Calculations on HgAs2S4 (space group C2/m) with r²SCAN+rVV10 yield an electron mass within layers of 0.41 m_e, an electron density of states mass of 0.43 m_e, an effective density of conduction states at 300 K of 7.1e+18 per cm³, a distance to the next conduction band of 0.31 eV, a hole mass of 1.1 m_e and a hole mass within layers of 0.76 m_e.